Computed values

Q: What does LAK on r2SCAN geometries give for 4H-SiC:In (P63mc, [In] = 1.3×10²¹ cm⁻³, 2.78% of C sites) (ordered neutral h-site dopants, 4 Si neighbors, undoped-host lattice (r2SCAN), site sym. 3m, w/o SOC) (remark: not checked against measurements; another form is close in energy, and other methods may prefer it)?
A: The calculated mean energy of the minority-spin In p level in the gap (above the valence band edge) is 1.80 eV, the calculated bottom of the minority-spin In p level in the gap (above the valence band edge) is 1.26 eV, the calculated top of the minority-spin In p level in the gap (above the valence band edge) is 2.52 eV, the filling of the minority-spin In p level in the gap is 68 % and the share on In of the minority-spin In p level in the gap is 32 %.